Calculated properties

According to LDA, a (11-20)-oriented InAlO3 surface (R3m) (11.4 Å slab) has a theoretical smallest direct gap of 1.539 eV.